Sc6SnP2Se3 (space group C2/m); DFT (r2SCAN); average interband ε₂ between 800 and 2500 nm 12
K2AgNpO6 (space group I4/mmm); DFT (r2SCAN) (remark: Its Ag is formally divalent, but has no moment here. Opposed spins weren't tried, and may lie lower and have a far wider gap, so this state and its values may be false); electron effective mass 2.10 m0